According to GW (G₀W₀@PBEsol), AlNbO$_4$ (aluminum orthoniobate) [P$\bar{4}$m2] (under 5 GPa) has a calculated direct band gap of 3.651 eV.

According to SevenNet-l3i5 (machine-learned potential), Bi1 Ca6 Na2 O12 Sb1 [R$\bar{3}$] (remark: without LO-TO splitting) has a highest optical phonon frequency at Γ of 623 1/cm.